Simulation summary

| Formula | Space group | System | Method | Result |
|---|---|---|---|---|
| wurtzite AlN | P63mc | -0.8% uniaxial strain along [0001] | DFT (r2SCAN) | lowest zone-centre optic mode frequency (negative when imaginary) 252.6 cm⁻¹ |
| anatase (titanium(IV) oxide) | - | (001) plane strained biaxially by +2% | Buckingham (force field) | lowest zone-centre optic mode frequency (negative when imaginary) 228.2 cm⁻¹ |
| Pt2IrIn | P4/mmm | - | MACE-MPA-0 (machine-learned potential) | lowest zone-centre optic mode frequency (negative when imaginary) 77.60 cm⁻¹ |
| Mg2Zn3S4Se | R3m | - | PET-OMAD-S (machine-learned potential) | lowest zone-centre optic mode frequency (negative when imaginary) 43.13 cm⁻¹ |
| rhombohedral HgCdSTe | R3m | - | PET-OMat-S (machine-learned potential) | lowest zone-centre optic mode frequency (negative when imaginary) 26.51 cm⁻¹ |
| tetragonal ordered Ga<sub>0.5</sub>Al<sub>0.5</sub>P | P-4m2 | (001) plane strained biaxially by +2% | DFT (PBE) | lowest zone-centre optic mode frequency (negative when imaginary) 125.7 cm⁻¹; average high-frequency dielectric constant 9.503; direction-averaged n(0) 3.083 |
| trigonal ZnSiN<sub>2</sub> (zinc silicon nitride) | P3m1 | - | PBE+D3(BJ) | lowest zone-centre optic mode frequency (negative when imaginary) 161.5 cm⁻¹ |
| HgZnSe2 | P3m1 | - | DFT-LDA | lowest zone-centre optic mode frequency (negative when imaginary) 30.34 cm⁻¹ |
| 1T-stannic selenide | P-3m1 | [1-100], [11-20] shear strain component = +3% | PBE+D3(BJ) | lowest zone-centre optic mode frequency (negative when imaginary) 122.1 cm⁻¹ |
| Li4AgF5 | R-3m | - | PET-MAD-S 1.6 (machine-learned potential) | lowest zone-centre optic mode frequency (negative when imaginary) 56.79 cm⁻¹ |
| hexagonal ordered Hf<sub>0.5</sub>Zr<sub>0.5</sub> | P-6m2 | - | DFT (PBE) | lowest zone-centre optic mode frequency (negative when imaginary) 77.30 cm⁻¹ |
| SrCaF4 | R-3m | +1.5% biaxial strain in the (0001) plane | DFT (PBE) | lowest zone-centre optic mode frequency (negative when imaginary) 114.0 cm⁻¹ |